Simulation summary

formula  space group  method  rigidity modulus [GPa]  Young's modulus [GPa]
HgGeSiO5  C2/c  r²SCAN  67  174
Sc5Ir3  P63/mcm  PBEsol  31  86
calcite LuBO3  -  r²SCAN  70  184
MoLaSbO6  Pnna  r²SCAN  38  96
Co3Ba4IO12  Im-3  r2SCAN+U  69  168
Na12C5N10  C2/m  r2SCAN+rVV10  19  49
V6Ni16Si7  Fm-3m  r²SCAN  107  272
PtNiTa  I4mm  r²SCAN  78  213
Zn2CuNi  Pmmn  r²SCAN  48  129
W7Ta  Im-3m  r2SCAN+rVV10  149  385
V17S32  C2/m  PBEsol  40  95
HfAgF7  P2_1  r2SCAN+rVV10  38  93